Computed values

1. α-cristobalite SiO2(101) with 4.9 single silanols per nm², reaction O-Sb(OEt)2* + H2O → O-Sb(OH)(OEt)* + EtOH (co-reactant's ligand exchange; following O-H* + Sb(OEt)3 → O-Sb(OEt)2* + EtOH; the grafted Sb is bonded to one O of the surface), 1.63 nm² cell: transition-state theory on rev-vdW-DF2//r2SCAN+rVV10 (remark: r2SCAN+rVV10 missed its lab check on barriers; the products lie above the transition state) log10 of the reaction rate per free site in s⁻¹ from the gas at 1 Torr and 100 °C -0.1, log10 of the reaction rate per free site in s⁻¹ from the gas at 1 Torr and 200 °C 0.3, log10 of the reaction rate per free site in s⁻¹ from the gas at 1 Torr and 300 °C 0.6, log10 of the reaction rate per free site in s⁻¹ from the gas at 1 Torr and 400 °C 0.8, common logarithm of the rate constant in s⁻¹ for the adsorbed reactant to cross the barrier at 100 °C 1.9, common logarithm of the rate constant in s⁻¹ for the adsorbed reactant to cross the barrier at 200 °C 4.2